At the vdW-DF2 level, COS adsorbed on bare Rh(111) (coverage 1.01 per nm², intact) (remark: at best metastable, as a reacted form is lower in r2SCAN+rVV10) shows a shortest S_ads–Rh_surf bond distance of 2.53 angstrom.